DFT results

[r2SCAN+rVV10] a-Hf₂Si₂O₅N₂, reaction Hf-N + NH3 → Hf-NH2 + H-N of one molecule with one Hf-N bond, at one 2.01 Å bond picked for a low transition state and for a low product, with the attacked Hf bonded to 4 O and 2 N, and the leaving N to 2 Si and 1 Hf at angles of 121° and 138° to the bond, in the product (remark: a learned potential made the glass; other bonds change too; the attacked bond doesn't fully break): Bader effective charge of the Hf being attacked = 2.62 e, partial charge (Bader) on the leaving N = -1.95 e, Bader charge of the molecule-derived N = -1.42 e, Bader charge q(H) of the transferred atom = 0.45 e